Computed values

1. tetragonal Cu2Ca6N4SO (space group I4/mmm): PBEsol volume 16 Å³/atom
2. orthorhombic PdZrSb (space group Pnma), (001) slab, 11.9 Å slab: HSE06 density of states within about 0.2 eV of the Fermi level 0.504 states/eV per atom
3. cubic Ir6Hf2B (space group Fm-3m): WC (remark: doubtful: it includes the strain energy of another functional's geometry) formation energy -0.9 eV/atom
4. MgHg3Zn2S6 (space group Cm), Se substituting for S (next to 2 Hg and 2 Zn), 1 in 18: r²SCAN substitution energy 0.1 eV